BaAu2SiS3Se (P1), P1 order with 40% unlike pairs; HSE; E_rel (reference: P1 ordering, 50% unlike pairs): -0.741 meV atom⁻¹
Zr5Zn4Al (P4/mmm); GGA-PBEsol; bulk modulus: 113 GPa
Mg2SnGeP4 (I-4); WC; volume per atom: 23.4 Å3/atom
VMoSe3Te (Cm); rev-vdW-DF2; volume per atom: 21.2 Å3/atom